Task: estimate the r²SCAN result for melilite-type Ho2Be2SiO7.
Answer: mean atoms-in-molecules (AIM) charge on Ho 2.24 e, mean atoms-in-molecules (AIM) charge on Be 1.75 e, mean atoms-in-molecules (AIM) charge on Si 3.32 e and mean atoms-in-molecules (AIM) charge on O -1.62 e

Q: What does r2SCAN+rVV10 give for La2YInO (P4/mmm)?
A: The volume is 24.6 Å³/atom.

Q: What does r²SCAN give for the barium lutetium copper oxide Ba2LuCu3O7 (Pmmm)?
A: The maximum ρλ over the transport axes is 333 ×10⁻¹⁶ Ω m².

Task: estimate the r²SCAN result for Tb5Si3C (P6_3/mcm).
Answer: ε2^inter(0.5 eV) 28, ε2^inter(0.75 eV) 18, ε2^inter(1 eV) 31, ε2^inter(1.25 eV) 21, ε2^inter(1.5 eV) 14 and ε2^inter(2 eV) 14

Task: estimate the r²SCAN result for Sc8C3O3N (R-3m).
Answer: G 118 GPa, Young's modulus 284 GPa, Poisson's ratio 0.21, volumetric mass density 3.99 g/cm^3, bulk modulus 160 GPa and universal anisotropy factor AU 0.09

Q: What does r²SCAN give for CaCu(AsO4)(OH) (P2_12_12_1)?
A: The ΔE to next VB (same spin) is 0.03 eV.

Task: estimate the r²SCAN result for NaBiSiS4 (P21/c).
Answer: convex hull distance ΔE_hull 1 meV per atom, cohesion energy 3.67 eV/atom, volumetric mass density 3.78 g/cm^3 and heat of formation with spin-orbit effects included -0.788 eV/atom

Q: What does r²SCAN give for the lanthanum palladium silicide La2Pd3Si2 (C2/m)?
A: The elastic modulus c44 is 35.7 GPa, the elastic modulus c55 is 29.2 GPa, the elastic modulus c66 is 28.6 GPa, the elastic modulus c15 is -4.5 GPa, the elastic modulus c25 is -15.3 GPa and the elastic modulus c35 is 6.3 GPa.

Task: estimate the r²SCAN result for TbNiAl4 (Cmcm).
Answer: elastic modulus c44 56.9 GPa, elastic modulus c55 90.0 GPa and elastic modulus c66 74.2 GPa

Q: What does r²SCAN give for the scandium bismuth nitride Sc4Bi2N (I4/mmm)?
A: The reflectivity at 450 nm is 35 %, the reflectivity at 550 nm is 30 %, the reflectivity at 633 nm is 31 % and the reflectivity at 650 nm is 31 %.

Task: estimate the r²SCAN result for CsBF4 (Pnma).
Answer: electron effective mass 0.56 m₀

Q: What does r²SCAN give for the Mg-In-Ga compound MgIn3Ga4 (C2/m)?
A: The volume is 22.0 Å³/atom.